Formula; Space group; Case; Functional; Remark; Result
amorphous In-Zn oxide (In:Zn = 1:5); -; "O atom (bonded to 1 In and 3 Zn; 3.86 Å from the defect) at an O vacancy holding one H (charge +1; as H on metal; the missing O was bonded to 2 In and 2 Zn; nearest metals Zn at 2.0 Å, In at 2.2 Å, Zn at 2.3 Å, In at 2.4 Å and In at 2.8 Å)"; r2SCAN; "such values missed their lab check; a learned potential made the glass; the sign means little, as η is near 1"; "¹⁷O quadrupole coupling C_Q (eQV_zz/h) 3.05 MHz; quadrupolar asymmetry 0.90"
Ta36Ti54N10 in the amorphous state; -; melt-quench model; PBEsol; a learned potential made the glass; "representative N-to-nearest-N distance 3.29 Å; typical N-to-nearest-Ta distance 2.12 Å; typical N-to-nearest-Ti distance 2.02 Å; representative Ta-to-nearest-Ta distance 2.74 Å; typical Ta-to-nearest-Ti distance 2.72 Å; representative Ti-to-nearest-Ti distance 2.66 Å"
gas-phase insertion transition state [RhH(CO)4···SiCl2]‡ leading to Rh(SiHCl2)(CO)4; -; singlet pathway; ωB97X-D3(BJ); -; "imaginary frequency ν‡ (absolute value) 341 1/cm; length of the extra carbon-silicon bond connecting the two reaction partners 2.48 Å; C–Si Mayer BO (additional inter-reactant bond) 0.39; Hirshfeld fragment charge (first reactant) 0.22 e"
t-phase ZrO2 (space group P42/nmc) with 3.12 cation% Ba and 3.12 cation% Mo; -; zero pressure, one Zr30BaMoO64 SQS; r²SCAN+rVV10; -; "crystallographic density 6.048 g/cm³; effective frequency of the polar lattice vibrations 223 1/cm"
inward diffusion of H at the Al-terminated NiAl(100) surface; -; 1.5 H atoms/nm², from its most stable site up to 2.15 Å deep to that 2.15 to 4.3 Å deep; RPBE on rescaled rev-vdW-DF2 geometries; not checked against measurements; overall energy barrier without zero-point correction 0.40 eV
outward diffusion of O at the Si-terminated NbSi2(10-12) surface; -; the most weakly bound atom of an adsorbed layer of 4.9 O atoms/nm² (5 per cell), with the others left on the surface, from its most stable site 2.15 to 4.3 Å deep to that up to 2.15 Å deep; rev-vdW-DF2; "not checked against measurements; not the effective barrier, as the route passes a lower minimum that would trap the atom"; saddle-point energy relative to the initial site, ZPE not included 0.75 eV
isolated Au adatom on Rh(111) under 3% biaxial tensile strain; -; -; RPBE; not checked against measurements; minimum activation energy for surface diffusion by hopping 0.115 eV
amorphous Ga-Zn-O with Ga:Zn = 1:1; -; Ga atom (bonded to 4 O at 1.84 to 1.94 Å), quenched, defect-free, sample ID 7; LAK on r²SCAN geometries; "such values missed their lab check; a learned potential made the glass"; nuclear quadrupole coupling constant C_Q of ⁷¹Ga 24.6 MHz
amorphous Ga-Zn-O with Ga:Zn = 1:5; -; "O atom (neighbours Ga at 1.89 Å (which has 4 O), Zn at 1.92 Å (3 O), Zn at 2.06 Å (4 O), Zn at 2.29 Å (4 O); 2.72 Å from the defect) at an O vacancy (charge +2; the missing O was bonded to 1 Ga and 3 Zn; nearest metals Zn at 2.0 Å, Zn at 2.4 Å, Zn at 2.6 Å, Ga at 2.6 Å and Zn at 3.0 Å)"; HSE06 ΔSCF on r²SCAN geometries; "not checked against measurements; a learned potential made the glass; without the cell's charged background, about 0.2 eV higher per unit of positive charge"; O 1s XPS binding energy shift vs. the mean over O atoms in the defect-free film 0.52 eV
bare Cu(111); -; "surface Cu atom (bonded to 9 Cu, and to Al of the adsorbate; level with the adsorbate-free surface's top heavy atom; one of 3 alike) beside intact adsorbed AlMe, coverage 1.14 per nm²"; r²SCAN on r²SCAN+rVV10 geometries; -; "ground-state QTAIM charge of Cu -0.35 e; final-state partial charge on Cu from Bader analysis, including the charge of the core hole 0.17 e"
amorphous Ga-Zn-O with Ga:Zn = 5:1; -; O atom (bonded to 3 Ga at 1.87 to 1.98 Å), quenched, defect-free, sample ID 6; LAK on r²SCAN geometries; "such values missed their lab check; a learned potential made the glass"; ¹⁷O quadrupole coupling C_Q (eQV_zz/h) 4.05 MHz
ZrB2; P6/mmm; O trapped at a vacancy of B; PBEsol on rescaled r²SCAN geometries; not checked against measurements; "base-10 logarithm of the number of vacancies per host atom needed to bind half of the oxygen atoms at 100 °C -44.8; base-10 logarithm of the number of vacancies per host atom needed to bind half of the oxygen atoms at 400 °C -25.0; base-10 logarithm of the number of vacancies per host atom needed to bind half of the oxygen atoms at 800 °C -15.8"